reaction TiBr* → Ti* + Br* on Si/Ti-terminated C54-TiSi2(131) (axes a < b < c) by RPBE//rev-vdW-DF2 (remark: this method puts whole depositions too far uphill) -> reaction energy E$_{rxn}$, non-interacting separate adsorbates 0.63 eV
clean Si-Co-Si trilayer-terminated CoSi$_2$(111), surface Co atom (bonded to 7 Si, and to Si of the adsorbate; 0.4 Å below the adsorbate-free surface's top heavy atom) beside reacted SiBr4 (split into Br2Si (on Co and Si) and 2 × Br (on Co and Si)), 0.91 nm⁻² coverage by r2SCAN ΔSCF on r2SCAN+rVV10 geometries (remark: its lab check passed, but had no case like this; its calibration, in a metal, may not carry over; other products may be lower) -> Co 2p3/2 binding energy (referenced to the Fermi level, calibrated to one measured line) 778.63 eV
interstitial In in amorphous CaMgSi$_2$O$_6$, +3 charge state, Fermi level at the middle of the gap, averaged over supercells using the most stable site in each by DD-PBE0 on r2SCAN geometries (remark: not checked against measurements; a learned potential made the glass) -> solution energy relative to a free In atom -2.23 eV
Ga_As near the Al$_2$O$_3$/In$_{0.5}$Ga$_{0.5}$As(001) heterointerface on the cation-terminated face, 0.7 Å deep in In$_{0.5}$Ga$_{0.5}$As from its bottom cation-terminated (001) interface with Al$_2$O$_3$ (interface 2), site with 2 Ga and 2 In nearest neighbors by TASK (remark: one site in one model; includes a wider rearrangement of the stack; not converged with the cell's size; its depth differs with its charge; the same calculation in HSE06 missed its lab check) -> effective correlation energy U_eff at charge state -1 -0.04 eV
N on Si's site with added H near the interface of SiO2 on Si0.75Ge0.25(001) strained to Si, 3.8 Å from interface 1 on the Si$_{0.75}$Ge$_{0.25}$ side by HSE06 (remark: one site in one model; this method missed its lab check) -> isotropic 29Si hyperfine parameter at the most spin-polarized atom in charge state -1 -444.7 MHz
zinc blende AlN with Mg on 37.5% of the cation sites and Mo on 12.5% of the cation sites, stress-free, one quasi-random Al24Mg18Mo6N48 cell by PBEsol (remark: not checked against measurements; an electronic state is unsure; a structure has almost no gap, so the k-mesh may be too coarse) -> energy relative to the wurtzite phase 6.2 meV per formula unit
β-Mo$_2$N, clean (001) surface, ordered monolayer of the phosphonic acid C18H39O3P (R-PO(OH)2 → RPO3H* + ½ H2, R = octadecyl), grafting density 3.69 molecules/nm², 2 per simulation cell by BEEF-vdW on rev-vdW-DF2 geometries (remark: not checked against measurements; r2SCAN+rVV10's magnetism here may be an artefact) -> surface work function prior to functionalisation 4.06 eV
zirconium(IV) silicate (I4$_1$/amd), defect pair of the hydrogen interstitial and the hydrogen interstitial (H$_{\mathrm{i}}$–H$_{\mathrm{i}}$), charge -1, spin 1/2, about C1 symmetry, nucleus: Zr with 8 O at 2.19 to 2.33 Å and 1 H at 2.31 Å, with the most spin by r2SCAN on HSE06 geometries (remark: hardly checked against measurements for such a metal; this charge is never the stable one; the orbital term is left out, and may be large; the isotropic part lacks core polarization; in a test radical the isotropic part was over 25% off the all-electron value) -> ⁹¹Zr anisotropic hyperfine coupling constant b (A∥ = a + 2b) 17.2 MHz
aqueous oxidation of the Si-Si bond of Si(OH)3-SiH2BH3⁻ (a cluster model of boron-doped silicon) by peracetic acid, multistep oxidation in 1 M etchant with 3 extra explicit solvent waters by ωB97M-V/C-PCM//B3LYP-D4 (remark: this method missed its lab check) -> relative Gibbs energy of the pre-reactive complex (25 °C, separated reactants as zero) 13.3 kJ mol⁻¹, activation free energy from the separated reactants to the first transition state (Si–O bond formation) at 25 °C 101.5 kJ mol⁻¹, free energy of intermediate 1 (adduct) at 25 °C with respect to the separated reactants 93.9 kJ mol⁻¹, ΔG of the second intermediate vs. separated reactants (adduct, 25 °C) 55.9 kJ mol⁻¹, Gibbs energy of the third transition state relative to the separated reactants (Si-O forms, Si-Si breaks, O-O breaks and 2 H transfers, 25 °C) 80.8 kJ/mol, free energy of the product complex with respect to the isolated reactants at 25 °C -541.4 kJ mol⁻¹
dinickel silicide (Pnma), Br trapped at a vacancy of Ni, the inequivalent Ni site giving the lowest value, Br bonded to 9 Ni and 1 Si, one Si displaced from its own site to one of the Ni sites, inclusive of vacancy creation, Br chemical potential from Br$_2$ gas, extracted Ni referred to pure Ni by r2SCAN (remark: not checked against measurements) -> heat of solution without zero-point correction 5.77 eV, zero-point-corrected energy of solution ΔE$_{sol}$ 5.79 eV
Si$_{0.5}$Ge$_{0.5}$(100) with Si–OH and Ge–H on every dimer, alternating sides along the dimer row, reacted NF3 (split into F2N (on Ge) and F (on Si)), 0.82 nm⁻² coverage by r2SCAN on r2SCAN+rVV10 geometries (remark: one random arrangement of the alloy; other products may be lower) -> vacuum level with the adsorbate relative to that of the adsorbate-free surface 0.62 eV
Al$_6$Re (Cmcm), off-center Cl on Al's site, Al sublattice, 8g sites by RPBE + defect scattering theory (remark: not checked against measurements; only the initial slope, as a whole at.% may add far less) -> isotropic average of the dilute-limit defect resistivity per at.% 99.7 μΩ cm per at.%
uncovered Al(111) surface, reaction Cl* + H* → HCl (ligand's removal by adsorbed hydrogen; following HCl → Cl* + H*), lateral cell area of 1.10 nm² by transition-state theory on RPBE//r2SCAN+rVV10 (remark: not checked against measurements) -> log10 of the rate constant in s⁻¹ at 100 °C -1.0, log10 of the rate constant in s⁻¹ at 200 °C 2.0, log10 of the rate constant in s⁻¹ at 300 °C 4.0, log10 of the rate constant in s⁻¹ at 400 °C 5.4
Ru(0001)-(2×2) with 0.25 ML of O in hcp sites, N atom (bonded to 2 C and Hf; N-C 1.45 to 1.46 Å, N-Hf 2.06 Å) of intact adsorbed Hf(NEt2)4, 0.57 nm⁻² coverage by RPBE ΔSCF on r2SCAN+rVV10 geometries (remark: not checked against measurements; a charge-transfer final state, so the main line may lie higher) -> core-level N 1s binding-energy shift (relative to N bonded to 2 C and Hf in gaseous Hf(NEt2)4, after adding the adsorbate-free surface's work function) -0.31 eV
nickel atom replacing sulfur in a free-standing 1T-SnS$_2$ monolayer by dielectric-dependent range-separated hybrid r2SCAN (remark: a further charge may be stable; a charge is only barely stable) -> lowest-energy charge state for a mid-gap Fermi level 1 e, q$_{max}$ (stable charge states) 2 e, minimum stable charge state -1 e
wurtzite ZnO with Sc on 8.33% of the cation sites and compensating vacancies on 4.17% of the cation sites, stress-free, one quasi-random Zn42Sc4O48 cell, uniform polarization reversal through the layered hexagonal structure by PBEsol (remark: not checked against measurements) -> energy barrier for polarization reversal 66.4 meV per formula unit, energy difference between the reversed and initial states at fixed dopant positions -4.9 meV per formula unit
formation of CH$_3$* and H* from CH$_4$* on the Al/Co-terminated CoAl(110) slab with AlCl preadsorbed at a surface density of 4.4 nm⁻², lateral cell area: 0.91 nm² by rev-vdW-DF2 (remark: this method missed its lab check on clean surfaces' barriers) -> activation barrier for the back reaction starting from separately adsorbed products 0.90 eV, transition-state energy referenced to the vapor-phase reactant 0.39 eV, TS energy shift, covered minus clean surface, gas-referenced -0.09 eV
monolayer WS$_2$, one impact of a neutral 25 eV Ar atom, 0° incidence, targeted 0.1 Å from the highest W, straight-line path 1.77 Å from one top-layer S atom and 1.80 Å from another, 0 K slab, z positive into the surface from the host's highest atom by r2SCAN molecular dynamics (remark: one trajectory, not a mean) -> ΔE$_{pot}$(t = 48.3 fs) 15.24 eV, ΔE$_{pot}$(t = 63.7 fs) 13.24 eV, ΔE$_{pot}$(t = 76.7 fs) 14.22 eV, ΔE$_{pot}$(t = 88.8 fs) 14.29 eV, ΔE$_{pot}$(t = 100.4 fs) 12.62 eV, ΔE$_{pot}$(t = 111.8 fs) 9.77 eV
bare Cu(110), ordered monolayer of the carboxylic acid C9H18O2 (R-COOH → RCOO* + ½ H2, R = octyl), 4.46 molecules per nm², 2 per cell by BEEF-vdW on rev-vdW-DF2 geometries (remark: not checked against measurements; a thicker slab binds a little more weakly) -> reaction energy per molecule relative to the uncoated surface and gas-phase molecules (negative = favorable) -1.50 eV
baddeleyite (zirconium(IV) oxide), defect pair of substitutional carbon on the oxygen site and substitutional yttrium on the zirconium site (C$_{\mathrm{O}}$–Y$_{\mathrm{Zr}}$), charge 0, spin 1/2, on the O site with 3 Zr at a mean 2.09 Å, about C1 symmetry, nucleus: O with 3 Zr at 2.04 to 2.15 Å, 2.74 Å from the atom with the most spin by HSE06 -> ¹⁷O HFC principal value A$_{ii}$ (lowest in magnitude) -3.85 MHz, ¹⁷O A-tensor eigenvalue of intermediate magnitude -4.21 MHz, largest-magnitude principal value of the ¹⁷O hyperfine tensor -15.7 MHz, core-polarisation term of the isotropic ¹⁷O HFCC 2.96 MHz
amorphous In-Ga-Zn oxide (In:Ga:Zn = 2:3:1), O atom (bonded to 2 Ga and 1 Zn at 1.81 to 2.04 Å), defect-free, quenched sample 4 by LAK on r2SCAN geometries (remark: such values missed their lab check; a learned potential made the glass) -> ¹⁷O quadrupole coupling constant (C_Q) 4.02 MHz
Mn-doped rocksalt ZnO with 16.7% of the cation sites substituted, cell and ions relaxed to zero stress, single Zn$_{40}$Mn$_8$O$_{48}$ SQS cell by LDA (remark: not checked against measurements) -> a-axis length 4.237 angstrom
otherwise H-covered diamond(111), reaction SiH2(g) → SiH2* (addition to dangling bonds; the Si atom bridges the two sites) at two neighbouring top atoms (bare C and bare C), 0.88 nm² cell by ωB97M-V//r2SCAN+rVV10 (remark: not checked against measurements; a structure isn't fully relaxed; its electronic state is in doubt) -> energy of the product relative to the separated reactants -4.45 eV
amorphous InZnO_x (In/Zn = 1/1), O atom (neighbours Zn at 1.96 Å (which has 3 O), Zn at 1.98 Å (4 O), Zn at 2.17 Å (4 O), In at 2.18 Å (6 O); 2.78 Å from the defect) at interstitial H (charge -1; as H on metal; nearest metals Zn at 1.7 Å, In at 1.9 Å, Zn at 2.9 Å, Zn at 3.3 Å and Zn at 3.4 Å) by LAK on r2SCAN geometries (remark: such values missed their lab check; a learned potential made the glass; usually not the lowest form at this charge; includes a lasting rearrangement of the glass) -> ¹⁷O quadrupole coupling constant (C_Q) -2.29 MHz, η$_Q$ 0.23
Au on Ni's site in amorphous Ni60Nb40, mean over sites by RPBE on r2SCAN geometries (remark: not checked against measurements; a learned potential made the glass; only 2 sites gave a value) -> formation energy of the substitutional atom, bulk Au and Ni references 0.68 eV
the aqueous cleavage of the Si-C bond of Si(OH)3-CH3 (a cluster model of a low-k organosilicate) by F⁻, 1 further explicit water, etchant at 1 mol/L, associative path by PBE0-D3(BJ)/SMD//B3LYP-D4 (remark: this method missed its lab check; with so few waters the separated reactants lie too high, so the etchant seems too reactive) -> relative Gibbs energy of the pre-reactive complex (25 °C, separated reactants as zero) -13.8 kJ mol⁻¹, activation free energy from the separated reactants to the first transition state (Si–F bond formation) at 25 °C 21.3 kJ mol⁻¹, Gibbs energy of the addition intermediate at 25 °C measured from the isolated reactants 15.5 kJ mol⁻¹, free energy of the second transition state (Si–C bond breaking, 2 hydrogen transfers) with respect to the isolated reactants at 25 °C 125.5 kJ mol⁻¹, free energy of the product complex with respect to the isolated reactants at 25 °C -82.0 kJ mol⁻¹
isolated neutral Ru–Tl atom pair, collision: head-on, energy: CM frame, electronic state: lowest found by scalar-relativistic CCSD(T) (remark: not checked against measurements) -> turning-point distance for a collision energy of 300 eV 0.992 angstrom, turning-point distance for a collision energy of 1000 eV 0.747 angstrom
TaSi2 (P6222), free-standing 0.82 nm diameter [10-10] nanowire, 30 atoms per repeat, as Ta10Si20 by r2SCAN -> broken-bond fraction of the ideal bulk-truncated structure (bulk bonds ≤ 3.13 Å) 28 %, share of atoms with fewer nearest neighbours than in the bulk (ideal cut) 80 %
IrAl (Pm$\bar{3}$m), 0.2 atomic percent excess iridium by PBEsol + transition-state theory with r2SCAN vibrations (remark: the same calculation in r2SCAN missed its lab check on diffusion in compounds; pairs of vacancies form at almost no cost in this crystal; a lower path may exist) -> diffusion activation energy Q of Al for net transport, not tracer diffusion, at 300 °C 2.44 eV, base-10 logarithm of the net-transport diffusion coefficient of aluminum, as distinct from its tracer value, in cm²/s at 100 °C -35.9, base-10 logarithm of the net-transport diffusion coefficient of aluminum, as distinct from its tracer value, in cm²/s at 300 °C -24.4, base-10 logarithm of the net-transport diffusion coefficient of aluminum, as distinct from its tracer value, in cm²/s at 400 °C -21.2, pre-exponential term D$_0$ of Al diffusion (net transport, not tracer) 0.001 cm²/s
amorphous In-Ga-Zn oxide (In:Ga:Zn = 3:2:1), Zn atom (bonded to 4 O at 1.95 to 2.13 Å), defect-free, quenched sample 8 by r2SCAN with semicore states (remark: such values missed their lab check; a learned potential made the glass) -> ⁶⁷Zn quadrupolar coupling constant C_Q 28.7 MHz
SiO$_2$-covered Si$_3$N$_4$, Si atom (bonded to 1 O at 1.64 Å and 3 N at 1.75 to 1.78 Å; 3.6 Å from the defect's centre; 1.6 Å into the amorphous Si3N4 from the interface) at an N vacancy with added Cl (charge +2; 1.9 Å into the amorphous SiO2 from the interface) in a stack by r2SCAN ΔSCF on HSE06 geometries (remark: atoms' shifts narrowly missed their lab check; one small model of the interface; atoms move off their sites; the frozen core made Si's shifts 12% too large in test molecules) -> Si 2p chemical shift relative to the same atom in the absence of the defect 1.37 eV
zinc blende AlN co-doped with 25% Zn and 25% Ge on the cation sites, cell and ions relaxed to zero stress, single Al$_{24}$Zn$_{12}$Ge$_{12}$N$_{48}$ SQS cell by r2SCAN+rVV10 (remark: not checked against measurements) -> a-axis length 4.431 angstrom